Simulation summary

cubic V₃Si, +0.75% uniaxial strain along [111] by r²SCAN → electronic DOS in a window of about ±0.2 eV centered on the Fermi energy 1.430 states/eV per atom, strain-induced change in total energy 0.280 meV/atom, uniaxial stress σ (positive in tension) 1.214 GPa
Ge₃SSe₃Te₂ (space group P3m1), -2.4% biaxial strain in the (0001) plane by r2SCAN+D3(BJ) → calculated VBM–CBM gap 0.00 eV